{"compound": "NaCdIrH6", "space_group": "F-43m", "system": "lattice parameters set to NaMgIrH6 values", "method": "RS-DDH", "calculated band gap E_g [eV]": 5.0}
{"compound": "o-MAX TiMo2AlC2", "method": "HISS", "density of states N(E) averaged over approximately E_F ± 0.4 eV [states/eV per atom]": 0.353}